First-principles data

gas-phase dissociative electron attachment e⁻ + SiCl2(PMe3) → SiCl(PMe3) + Cl⁻ by B2GP-PLYP-D3(BJ)//ωB97X-D3(BJ) (remark: not checked against measurements) => 0 K thermochemical threshold energy 0.68 eV
wurtzite Al0.67Sc0.33N doped with 16.7% La on the cation sites, (0001) growth plane, -3% biaxial strain, one quasi-random Al24Sc16La8N48 simulation cell, free of domain walls by LDA (remark: not checked against measurements) => piezoelectric coefficient e33 1.74 C m⁻², piezoelectric coefficient e31 -0.92 C m⁻², piezoelectric coefficient e15 -0.92 C m⁻², effective thin-film piezoelectric coefficient e31,f -1.87 C m⁻²
the gas-phase reaction Pb(NEtMe)2 → PbH(NEtMe) + MeN=CHMe by CCSD(T)//PBE0-D3(BJ) (remark: not checked against measurements) => reaction enthalpy at 298 K 88.5 kJ/mol
non-crystalline InGaZnO4 formed by cooling at 270 kelvin per picosecond, In atom (bonded to 6 O at 2.12 to 2.32 Å), defect-free, melt-quenched sample 7 by HSE06 on r2SCAN geometries (remark: such values missed their lab check, which had only other elements; a learned potential made the glass) => C_Q(¹¹⁵In) 224 MHz
amorphous Al2O3 with 7.2 OH per nm², reaction O-H* + MoCl5 → O-MoCl4* + HCl at a full inhibitor layer of acetic acid (bound by AcOH + OH* → C2H3O2* + H2O; 5.4 per nm²), less one molecule per cell,, 1.11 nm² cell, gas at 10 Pa by transition-state theory on r2SCAN+rVV10 (remark: not checked against measurements; a surface atom is drawn up, over an unknown barrier; from a constrained structure, not a true saddle; one patch of a glass that a learned potential made; the reference layer relaxed to a lower form; the slab has a lower form; the top may be a constrained point on the way into the layer; with estimated vibrations) => log10(net TOF / s⁻¹) at 250 °C, without competing reactions -14.0, log10(net TOF / s⁻¹) at 400 °C, without competing reactions -11.4, log10(net TOF / s⁻¹) at 550 °C, without competing reactions -9.8
a-HfO2 functionalized with OH at 6.7 groups/nm², O atom (in CH3O3S; bonded to S, and to Hf of the surface; one of 2 alike) of reacted MeSO3H (split into CH3O3S (on Hf) and H (on O)), θ = 0.84 nm⁻² by HSE06 ΔSCF on r2SCAN+rVV10 geometries (remark: not checked against measurements; one small patch, and a learned potential made the glass; other products may be lower) => ΔEB(O 1s) vs. S-bound O in CH3SO3H(g) -2.25 eV
GaSb (F-43m), (111) coherent twin boundary, rotational twin, free-hole concentration 2×10²⁰ cm⁻³ by PBEsol on r2SCAN geometries (remark: not checked against measurements) => fault energy per unit area 20.9 mJ/m²
monoclinic Ga2O3, Mn substitutional on Ga, charge 0, spin 2, on the Ga site with 6 O at a mean 2.00 Å, about C1 symmetry, nucleus: Ga with 6 O at 1.94 to 2.07 Å, 3.06 Å from the atom with the most spin, mean of 2 alike by PBEsol on HSE06 geometries (remark: the isotropic part lacks core polarization) => isotropic hyperfine parameter a(⁶⁹Ga) 13.9 MHz, anisotropic part (A∥ − a_iso)/2 of the ⁶⁹Ga hyperfine interaction 0.81 MHz
ferroelectric Pca2_1 Hf0.5Zr0.5O2(001) film sandwiched between Mo(110) electrodes under short-circuit conditions, 8 cation planes thick, ordered alloy, bcc Mo strained to fit the film, abrupt single-domain model, polarization counted from cubic fluorite, with 1/2 O removed and 1/2 N added for each outermost cation at its top interface, polarized toward the top interface by r2SCAN+rVV10 (remark: not checked against measurements; includes any change in the interface's reconstruction) => energy change from the stoichiometric interface (relative to O2 and N2 at 0 K, uncorrected) 2.03 eV per O replaced
gaseous SiMe2⁺, doublet, cation of: dimethylsilicon by ωB97X-D3(BJ) => zero point energy (ZPE) 1.947 eV
CH3N(C)CH2CO on Ni(111) by RPBE//rev-vdW-DF2 (remark: the same calculation in rev-vdW-DF2 missed its lab check) => reaction energy of formation from gaseous CH4, NH3, H2O and H2 6.57 eV
clean silicon (001) 2×1 surface with one tin atom in the nearest like top-layer site not bonded to the site, reaction PH3(g) → PH2* + H* (dissociative adsorption) at the two atoms of one dimer (bare Si and bare Si), in-plane supercell area 2.36 nm² by r2SCAN+rVV10 => ΔE_ZPE of the TS with respect to the separated reactants 0.00 eV, change in zero-point energy from the separated reactants to the product 0.06 eV
bare Mo(110), MoO2Cl2 adsorbed on a full inhibitor layer of N,N-dimethylaniline (bound by PhNMe2 → C8H10N* + ½ H2; 2.0 per nm²), 1.54 nm² cell, gas at 10 Pa by transition-state theory on r2SCAN+rVV10 (remark: not checked against measurements; with estimated vibrations) => common logarithm of the fraction of sites occupied by the intact molecule at equilibrium at 400 °C, disregarding reactions 0.0
elementary step SiCl2N(CH3)2* → SiClN(CH3)2* + Cl* on the Si-terminated (210) surface of TiSi (cell with b < c < a) by RPBE//rev-vdW-DF2 => activation energy (Ea) relative to the adsorbed reactant state 0.03 eV
an isolated pair of neutral Li and Lu atoms, lowest electronic state found, spin-unrestricted by scalar-relativistic CCSD(T) (remark: unlike r2SCAN's) => Nα − Nβ at R = 0.125 Å 4, Nα − Nβ at R = 0.35 Å 2
aqueous cleavage of the Si-Cl bond of Si(OSiH3)2(OH)-Cl (a cluster model of SiO2 with leftover Cl) by F⁻, associative pathway, 3 additional explicit waters, etchant concentration 1 mol/L by r2SCAN-D4/SMD//B3LYP-D4 (remark: this method missed its lab check) => maximum Gibbs energy rise from the reactants or any minimum to a later transition state at 25 °C 21.9 kJ/mol, log10(k_Eyring/s⁻¹) per bond at 25 °C with 1 mol/L etchant 9.0